Simulation summary

Compound  Space group  Case  Functional  Remark  Result  lab value
orthorhombic MnSe  Amm2  Sb-for-Se substitution (Sb_Se) (5-fold site), 1 out of 12  TM  -  calculated largest spacing between adjacent energy levels near the Fermi level 0.376 eV; calculated ε(lowest unoccupied) − ε(highest occupied) 0.000 eV  undoped MnSe (NaCl type, Fm-3m): band gap = 2.5 eV
tetragonal AgPt2  I4/mmm  Pd-for-Pt substitution (Pd_Pt), 1 out of 18  r²SCAN  -  energy of substitution -0.13 eV  -
trigonal Sn3As2Se6  P-3  -  PBEsol  -  mean density of states in a window of roughly ±0.4 eV centred on E_F 0.227 states/eV per atom  -
hexagonal AlW2TiC2  P63/mmc  -  GAM  -  mean density of states in a window of roughly ±0.4 eV centred on E_F 0.438 states/eV per atom  -
orthorhombic Sn2OFBr  Cmme  -  SevenNet-l3i5 (machine-learned potential)  -  frequency of the lowest Γ-point optical mode (negative values denote imaginary frequencies) -31.83 cm⁻¹  -
tetragonal Al3In2As4Sb  I-4m2  neutral Al on the As site (Al_As) (site 1 of 2), 30-atom supercell  r²SCAN  doubtful: the moment doesn't fit the electron count, so bands are partly filled on this k-mesh  calculated largest spacing between adjacent energy levels near the Fermi level 0.752 eV; calculated ε(lowest unoccupied) − ε(highest occupied) 0.000 eV  -
tetragonal Zn2RuY  I4/mmm  -  PET-OMat-S (machine-learned potential)  -  compression modulus 105 GPa  -
orthorhombic Al5Ru4Ge  Cmmm  -  PET-OMat-S (machine-learned potential)  -  Hill shear modulus 86.28 GPa; polycrystalline Young's modulus (Hill) 222.7 GPa; highest Γ-point phonon frequency of the simulation cell 394.7 cm⁻¹; ΔH_mix relative to Ru2Al3 (I4/mmm) and Ru2Ge3 (I4/mmm) -30.69 meV atom⁻¹; ν_H 0.290; longitudinal wave speed c_L in a polycrystal 6.312 km/s  -
monoclinic CoLaN3  C2/m  -  DD-RSH-CAM  -  calculated largest spacing between adjacent energy levels near the Fermi level 1.320 eV; calculated ε(lowest unoccupied) − ε(highest occupied) 1.320 eV  -
hexagonal Pt6FeV2  P-62m  (10-10)-oriented surface, t_film = 12.7 Å  r2SCAN+rVV10  not the ground state  magnetic moment per atom 0.62 μB per atom  -
orthorhombic NiCoSc4Mg4  Cmmm  -  PBEsol  doubtful  largest atomic spin magnetic moment 0.241 Bohr magnetons  -
tetragonal Ba3SiO5  I4/mcm  Sc-for-Ba substitution (Sc_Ba) (10-fold site), 1 out of 12  r2SCAN+D3(BJ)-ATM  -  calculated largest spacing between adjacent energy levels near the Fermi level 3.115 eV; calculated ε(lowest unoccupied) − ε(highest occupied) 0.993 eV  -
TiZrSe2Te2  -  two-dimensional (2D) nanosheet  HSEsol  doubtful  work function 5.23 eV  -
tetragonal MnBa2O4  I4/mmm  (100)-oriented surface, t_film = 9.8 Å  HSE03  not the ground state  mean density of states in a window of roughly ±0.2 eV centred on E_F 0.072 states/eV per atom; spin polarization around the Fermi energy -8.95 %; largest atomic spin magnetic moment 3.142 Bohr magnetons  -
FeCoPt2  Cm  neutral Pt-on-Co antisite, 36-atom cell  PBEsol  -  mean outward relaxation of the nearest neighbours around the defect 0.045 Å; displacement d_max of the most displaced host atom 0.081 Å  -
trigonal CdTlAsBr6  P312  -  HSE06  -  V/N 35.4 A^3/atom  -